Computed values

PBEsol gives Sc3Sb2Te (P63/mmc) an atomic volume of 24.6 A^3/atom.

PBEsol predicts that SrMg2NiF8 (P2/m) (spins parallel) has a magnetization M of 0.17 μ_B/atom.

HSE06+D3(BJ) predicts that C₃₄H₂₀F₄O₂ (P-1) (at 1.5 GPa) has a calculated minimum direct band gap of 1.628 eV.

PBEsol predicts that Ir₂FeMg (Fm-3m) has an atomic volume of 13.7 A^3/atom.